With r2SCAN+D3(BJ), we obtain for ordered Cd0.5Zn0.5Sn0.5Ge0.5O2 (#6) (remark: doubtful) a low-frequency dielectric constant of 18.6.

With r²SCAN, we obtain for Li3BrICl (Cc) (-1.5% biaxial strain in the (100) plane) a low-frequency dielectric constant of 4.8.

With r²SCAN, we obtain for Ba3Sc2Cu2O5Te2 (I4/mmm) a low-frequency dielectric constant of 21.8.

With r²SCAN, we obtain for ordered Mg0.25Zn0.25Cd0.5Se (#8) a low-frequency dielectric constant of 9.0.